Calculated properties

Mg₅VO₆ [C2/m] by PBEsol+DMFT -> largest local d moment surviving at long times in the paramagnet 2.922 μB, largest instantaneous d-shell moment m_inst 2.993 μB
Mg₆In₂N [P4/mmm] by HSE -> density of states within about 0.4 eV of the Fermi energy 0.269 states/eV per atom